First-principles data

optB88-vdW run on CdZnCl4 (C2/m), sheet, 2 layers finished: ionization potential (IP) = 8.04 eV
PBE run on Rh-Pt-Al compound RhPtAl2 (P4/mmm, No. 123), (1 1 0)-oriented surface, 4.4 Å thick layer finished: DOS within ~0.2 eV of E_F = 0.521 states/eV per atom
HSE06 run on BiCuSeO (P4/nmm), (100) surface, 3.9 Å film finished: ionization potential (IP) = 4.19 eV
PBE run on fcc Ti(1 1 0), 10.0 Å thick layer (remark: doubtful: it includes the strain energy of another functional's geometry) finished: γ_surf = 1.89 J/m² [measured: Ti (phase not stated): mean surface energy 1.7 J/m² (high temperature, printed temperature unit doubtful)]
r²SCAN run on LuScB2S6 (R-3), Y substituting for Lu, 1 in 4 finished: unit-cell edge length a = 6.042 Å, c lattice constant = 19.19 Å, average distance from the dopant site to its 6 nearest neighbors = 2.744 Å, lattice volume change on a per-atom basis = 0.670 %
rSCAN run on lithium copper oxide (Li2CuO2) (Immm, No. 71) (remark: doubtful) finished: DOS within ~0.4 eV of E_F = 0.441 states/eV per atom
PBEsol run on iron indium carbide (Fe3InC) (Pm-3m, No. 221) finished: bulk modulus K = 230 GPa
WC run on WC-type MoN(11-20) (P-6m2, No. 187), 12.8 Å thick layer finished: DOS within ~0.2 eV of E_F = 0.575 states/eV per atom
r²SCAN run on aluminum sulfide (Al2S3) (Cc, No. 9), neutral copper interstitial, 30-site supercell finished: greatest distance moved by any host atom = 0.126 Å
LDA run on Hg-In compound HgIn, (11-20)-oriented film, thickness ≈ 7 Å, Pb substituted for the outermost Hg (remark: doubtful) finished: DOS within ~0.2 eV of E_F = 0.423 states/eV per atom
PBE run on Pt-In-Pb compound Pt5InPb (P4/mmm, No. 123), neutral indium antisite on the platinum site (12-fold site), 28-site supercell finished: average outward movement of the atoms coordinating the defect site = 0.015 Å, greatest distance moved by any host atom = 0.119 Å
r²SCAN run on Ca6AsNSb2 (Fm-3m, No. 225) finished: direction-averaged hole mass m_h (harmonic mean) = 0.206 m_0
r²SCAN+rVV10 run on rutile-type RuO2 finished: DOS within ~0.4 eV of E_F = 0.570 states/eV per atom
PBE+D3(BJ) run on PtSSe (P3m1, No. 156), bismuth-for-selenium substitution (site 2 of 5), doped with 6.67% bismuth finished: unit-cell edge length a = 3.684 Å, c lattice constant = 23.76 Å, average distance from the dopant site to its 3 nearest neighbors = 2.721 Å, lattice volume change on a per-atom basis = 1.062 %
PBE0@PBE run on baddeleyite-type TaNO(0 0 1), 5.1 Å thick layer finished: computed band gap = 3.95 eV [measured: bulk TaNO (P21/c): band gap 2.5 eV]
PET-OMAD-S (machine-learned potential) run on indium gallium antimonide (InGa3Sb4) (R3m, No. 160), tin-for-gallium substitution (site 2 of 3), sublattice concentration 1/12 finished: substitution energy E_sub = 0.36 eV
PBE run on hieratite (K2SiF6) finished: E_form = -3.11 eV atom⁻¹ [measured: formation enthalpy -2956 kJ/mol, or -3.4041 eV/atom (298 K)]
LDA run on Ga4B2Sb5P (P1) finished: mean atomic volume = 22.2 Å³ per atom
HSE06@PBE run on In2S3 (R-3c) finished: computed lowest direct bandgap = 1.939 eV [measured: In2S3 (β, I41/amd): smallest direct gap 2.03 eV (300 K, optical)]
MACE-MPA-0 (machine-learned potential) run on lead tin telluride (Pb3SnTe4) (P4/mmm, No. 123) finished: E_form = -0.40 eV atom⁻¹
MACE-MPA-0 (machine-learned potential) run on In2Ga2Al2SbAs5 (C2, No. 5) finished: Hill-averaged shear modulus G_H = 26.59 GPa, E_VRH = 69.21 GPa, highest phonon frequency at q = 0 for the cell used in the calculation = 320.4 cm^-1, formation energy referenced to the Imm2 phases of InGaAlSb3 and InGaAlAs3 = 14.37 meV/atom, VRH Poisson's ratio = 0.302, empirically estimated Vickers hardness = 4.015 GPa
LAK run on zinc tin nitride (ZnSnN2) (R3m, No. 160), neutral vacant zinc site, 28-site supercell finished: computed energy gap between occupied and unoccupied states = 0.000 eV
PET-OMat-S (machine-learned potential) run on β-SbO2 (C2/c), Se substituting for Sb (4-fold site), 1 in 12 finished: substitution energy E_sub = 3.11 eV
PBE run on m-HfO2(0 1 0), 7.8 Å thick layer finished: ionization potential (IP) = 3.72 eV